compound	symmetry	case	measured	functional	result
Y$_2$ScAlO$_6$	#187	at 9 GPa	-	DFT (PBEsol)	a-axis lattice constant 3.457 angstrom; c-axis lattice parameter 11.53 angstrom; calculated density 4.810 g/cm³; average nearest-neighbor distance ⟨d$_{NN}$⟩ 1.978 angstrom; minimum first-shell coordination distance d$_{min}$ of Al 1.769 angstrom; longest Al–X distance (X = first-shell neighbor) 1.769 angstrom
zinc(II) sulfide (ZnS)	#156	-	ZnS (cubic, F-43m): electronic permittivity 5.13; ZnS (phase not stated): refractive index 2.4 (Ag-activated); ZnS (wurtzite, P63mc): size of the birefringence 0.02	DFT (PBE)	lowest Γ-point phonon frequency excluding acoustic modes (imaginary reported as negative) 33.11 cm-1; orientationally averaged electronic relative permittivity ε$_r$,∞ 5.934; direction-averaged n(0) 2.436; refractive index difference n$_e$ − n$_o$ 0.006